DFT results

When PbHfS3 (space group R3m, No. 160) is calculated with LDA (VWN) (remark: doubtful: it includes the strain energy of another functional's geometry), the total energy with respect to the Pm-3m structure is -109.4 meV per atom.
When LaSb (lanthanum monoantimonide) (space group P6_3/mmc, No. 194) is calculated with HSE12 (remark: doubtful: it includes the strain energy of another functional's geometry), the total energy with respect to the Pm-3m structure is -87.30 meV per atom.
We ran RPA@r2SCAN on perovskite potassium tantalum oxide (started as P4mm) and found that its total energy with respect to the Pm-3m structure is -0.02 meV per atom.
When CdAg3 (space group Pnma, No. 62) is calculated with PET-OMAD-S (machine-learned potential), the total energy with respect to the Pm-3m structure is 11.26 meV per atom.
When Ni3Fe (space group Pmmm, No. 47) is calculated with RPA@PBEsol (remark: doubtful: it includes the strain energy of another functional's geometry), the total energy with respect to the Pm-3m structure is 54.52 meV per atom.
When Li3N (space group Cmcm) is calculated with PET-OMAD-S (machine-learned potential), the total energy with respect to the Pm-3m structure is -15.67 meV per atom.
We ran WC on cubic perovskite strontium hafnium oxide (started as Pmmm) and found that its total energy with respect to the Pm-3m structure is 0.00 meV per atom.